* cubic SrHg(110) grown on cubic CoAl2O4(110): r2SCAN+rVV10 (remark: this method failed a lab check: work of separation) interface separation energy 1.24 J/m^2
* TiAl(101) in contact with NiGe(111): r2SCAN+rVV10 (remark: this method failed its lab check) work of interfacial separation per unit area 3.16 J/m^2, W_adh (upper limit 2 × metal surface energy) 3.16 J/m^2, Young contact angle θY 57 °